First-principles data

At the G0W0 with the Bethe-Salpeter equation (from r²SCAN) level, Na6HSe2F in Fm-3m shows an energy of the lowest direct exciton by G0W0 and the Bethe-Salpeter equation of 4.87 eV and a calculated binding energy of the exciton that the optical gap counts of 0.84 eV. According to G0W0 with the Bethe-Salpeter equation (from r²SCAN), inverse perovskite LiSrH3 in Pm-3m has an energy of the lowest direct exciton by G0W0 and the Bethe-Salpeter equation of 4.93 eV and a calculated binding energy of the exciton that the optical gap counts of 0.21 eV.